First-principles data

Ba$_{2}$CrO$_{6}$Sb in Fm$\bar{3}$m, No. 225 by r²SCAN+U => mean phonon frequency (Ba) 124 cm-1, mean phonon frequency (Cr) 273 cm-1, mean phonon frequency (Sb) 244 cm-1, mean phonon frequency (O) 393 cm-1
Ba$_{2}$Cu$_{6}$O$_{13}$Sr$_{2}$Y$_{2}$ in Fmm2, No. 42 by r2SCAN meta-GGA => mean phonon frequency (Ba) 103 cm-1, mean phonon frequency (Sr) 117 cm-1, mean phonon frequency (Y) 172 cm-1, mean phonon frequency (Cu) 219 cm-1, mean phonon frequency (O) 364 cm-1